Computed values

2-atom Pt cluster on CH3-terminated Si(111), with one CH3 per top-layer Si atom, most stable structure located, not reacted with the substrate by rev-vdW-DF2 (remark: the same calculation in r2SCAN+rVV10 missed its lab check; rests on an intact structure that is metastable against reacting with the surface) => formation energy per atom with respect to bulk metal 3.53 eV
clean Ti-terminated TiN(111) surface with an adsorbed Rh_3 cluster, most stable structure located, not reacted with the substrate by r²SCAN+rVV10 (remark: this method missed its lab check; the slab's magnetism may be an artefact) => formation energy per atom with respect to bulk metal -0.55 eV, E_b = (E_slab + n E_atom − E_cluster/slab)/n 6.34 eV
adsorbed Rh6 cluster on an α-cristobalite SiO2(101) slab with areal densities of 2.4 nm⁻² for OSi(CH3)3 and 2.4 nm⁻² for OH, most stable structure located, not reacted with the substrate by r²SCAN+rVV10 (remark: this method missed its lab check; may include a change of the surface itself; an atom lies within the surface) => formation energy per atom with respect to bulk metal 2.53 eV, E_b = (E_slab + n E_atom − E_cluster/slab)/n 3.26 eV
cluster of 5 Al atoms on freestanding single-layer MoS2 with one S vacancy per 16 top-layer S sites, most stable structure located, not reacted with the substrate by r²SCAN+rVV10 (remark: this method missed its lab check) => formation energy per atom with respect to bulk metal 0.88 eV, E_b = (E_slab + n E_atom − E_cluster/slab)/n 2.86 eV